Computed values

Formula & Space group & Case & Method & Result \\
\hline
Ni3Cu & Imm2 & (100) slab, thickness t = 7.4 Å & DFT (r2SCAN) & work function 4.3 eV \\
MAX-phase Ti2GaN & - & - & HSE12s & density of states within about 0.4 eV of the Fermi level 0.320 states/eV per atom \\